HCOOH* → HCO* + OH* elementary step on rhodium (111) with 1.3 acac ligands per square nanometre, 1.57 nm² cell, acac: acetylacetonate | harmonic transition-state theory on rev-vdW-DF2 (remark: this method missed its lab check on clean surfaces' barriers; the barrier may be too high, as the path starts above the reactants' lowest state; any barrier to entering the layer is left out) | log10 γ (reaction probability per gas-phase collision with the surface, no blocking by the layer, 300 °C): -2.2
chd* → cyclo[CH2CHCHCHCHCH]* + H* over ruthenium (0001) precovered with 5.9 CH3 adsorbates per nm², 1.02 nm² cell, chd: 1,3-cyclohexadiene | harmonic transition-state theory on r2SCAN+rVV10//rev-vdW-DF2 (remark: the same calculation in rev-vdW-DF2 missed its lab check on clean surfaces' barriers; any barrier to entering the layer is left out; may be too fast, as any rise to the separated fragments isn't counted) | log10 γ (reaction probability per gas-phase collision with the surface, no blocking by the layer, 300 °C): 0.0